{"compound": "C6H18N8O6S2", "space_group": "No. 2", "method": "r2SCAN+rVV10", "electrons per atom (filled shells, N 2p)": 3.8, "band centre from the valence band top (filled shells, N 2p) [eV]": -5.63, "electrons per atom (filled shells, S 3p)": 4.4, "band centre from the valence band top (filled shells, S 3p) [eV]": -1.02}
{"compound": "NiAuGa", "space_group": "C2/m", "method": "r²SCAN", "electrons per atom (filled shells, Ga 4p)": 2.4, "band centre from the Fermi level (filled shells, Ga 4p) [eV]": -4.20}
{"compound": "K3Ce3ThSe8", "space_group": "No. 166", "method": "r2SCAN+rVV10", "electrons per atom (filled shells, Th 5f)": 0.6, "band centre from the valence band top (filled shells, Th 5f) [eV]": -2.07, "electrons per atom (filled shells, Se 4p)": 4.7, "band centre from the valence band top (filled shells, Se 4p) [eV]": -2.64}
{"compound": "Cs3Re2OF10", "space_group": "No. 139", "method": "r²SCAN", "electrons per atom (filled shells, Cs 5p)": 6.0, "band centre from the valence band top (filled shells, Cs 5p) [eV]": -7.66, "electrons per atom (filled shells, Re 5d)": 4.3, "band centre from the valence band top (filled shells, Re 5d) [eV]": -4.23, "electrons per atom (filled shells, O 2p)": 4.7, "band centre from the valence band top (filled shells, O 2p) [eV]": -5.89}
{"compound": "Ba2Au4SnBi3", "space_group": "No. 115", "method": "r2SCAN+rVV10", "electrons per atom (filled shells, Ba 5p)": 6.0, "band centre from the Fermi level (filled shells, Ba 5p) [eV]": -14.04, "electrons per atom (filled shells, Au 5d)": 9.7, "band centre from the Fermi level (filled shells, Au 5d) [eV]": -4.77, "electrons per atom (filled shells, Sn 5s)": 1.7, "band centre from the Fermi level (filled shells, Sn 5s) [eV]": -7.08}
{"compound": "LaPtP", "space_group": "No. 194", "method": "r²SCAN", "electrons per atom (filled shells, P 3p)": 3.7, "band centre from the Fermi level (filled shells, P 3p) [eV]": -3.80}
{"compound": "Y4CuS2", "space_group": "No. 63", "method": "r²SCAN", "electrons per atom (filled shells, Y 4d)": 2.1, "band centre from the Fermi level (filled shells, Y 4d) [eV]": -2.28, "electrons per atom (filled shells, Cu 3d)": 9.7, "band centre from the Fermi level (filled shells, Cu 3d) [eV]": -3.07, "electrons per atom (filled shells, S 3p)": 4.6, "band centre from the Fermi level (filled shells, S 3p) [eV]": -5.17}
{"compound": "Rb2DyYTe4", "space_group": "No. 10", "method": "r2SCAN+rVV10", "electrons per atom (filled shells, Rb 4p)": 6.0, "band centre from the valence band top (filled shells, Rb 4p) [eV]": -11.20, "electrons per atom (filled shells, Dy 5d)": 1.8, "electrons per atom (filled shells, Y 4d)": 1.8, "electrons per atom (filled shells, Te 5s)": 1.7, "band centre from the valence band top (filled shells, Te 5s) [eV]": -10.07}
{"compound": "C6H8CdN10S2", "space_group": "No. 14", "method": "r2SCAN+rVV10", "electrons per atom (filled shells, H 1s)": 0.6, "band centre from the valence band top (filled shells, H 1s) [eV]": -7.28, "electrons per atom (filled shells, S 3p)": 4.3, "band centre from the valence band top (filled shells, S 3p) [eV]": -1.91}
{"compound": "PuOs4P12", "space_group": "Im-3", "method": "r²SCAN", "electrons per atom (filled shells, Pu 6d)": 2.4, "electrons per atom (filled shells, Pu 5f)": 5.4, "band centre from the Fermi level (filled shells, Pu 5f) [eV]": -1.35, "electrons per atom (filled shells, Os 5d)": 7.1, "band centre from the Fermi level (filled shells, Os 5d) [eV]": -2.66, "electrons per atom (filled shells, P 3p)": 3.4}
{"compound": "C14H13O5P", "space_group": "No. 2", "method": "r2SCAN+rVV10", "electrons per atom (filled shells, C 2p)": 2.8, "band centre from the valence band top (filled shells, C 2p) [eV]": -4.52, "electrons per atom (filled shells, H 1s)": 0.6, "band centre from the valence band top (filled shells, H 1s) [eV]": -5.88, "electrons per atom (filled shells, P 3p)": 1.2, "band centre from the valence band top (filled shells, P 3p) [eV]": -6.55}
{"compound": "FeSi2O6", "space_group": "No. 15", "method": "r2SCAN+U+rVV10", "electrons per atom (filled shells, Fe 3d)": 5.6, "band centre from the valence band top (filled shells, Fe 3d) [eV]": -5.22, "electrons per atom (filled shells, Si 3p)": 0.9, "band centre from the valence band top (filled shells, Si 3p) [eV]": -4.73, "electrons per atom (filled shells, O 2p)": 5.1, "band centre from the valence band top (filled shells, O 2p) [eV]": -2.84}
{"compound": "Rb2Al2Sb3", "space_group": "No. 12", "method": "r2SCAN+rVV10", "electrons per atom (filled shells, Rb 4p)": 6.0, "band centre from the Fermi level (filled shells, Rb 4p) [eV]": -12.60, "electrons per atom (filled shells, Al 3p)": 1.9, "electrons per atom (filled shells, Sb 5s)": 1.6, "band centre from the Fermi level (filled shells, Sb 5s) [eV]": -9.57, "electrons per atom (filled shells, Sb 5p)": 3.9}
{"compound": "C14H7ClN4O5", "space_group": "P-1", "method": "r2SCAN+rVV10", "electrons per atom (filled shells, N 2p)": 2.7, "band centre from the valence band top (filled shells, N 2p) [eV]": -5.42, "electrons per atom (filled shells, Cl 3p)": 5.0, "band centre from the valence band top (filled shells, Cl 3p) [eV]": -2.89}
{"compound": "Ni3Cu", "space_group": "No. 194", "method": "r²SCAN", "electrons per atom (filled shells, Ni 3d)": 8.9, "band centre from the Fermi level (filled shells, Ni 3d) [eV]": -1.98, "electrons per atom (filled shells, Cu 3d)": 9.7, "band centre from the Fermi level (filled shells, Cu 3d) [eV]": -3.00}
{"compound": "LuSc2Pd4Si4", "space_group": "No. 71", "method": "r²SCAN", "electrons per atom (filled shells, Pd 4d)": 9.2, "band centre from the Fermi level (filled shells, Pd 4d) [eV]": -4.11, "electrons per atom (filled shells, Si 3p)": 3.1, "band centre from the Fermi level (filled shells, Si 3p) [eV]": -3.49}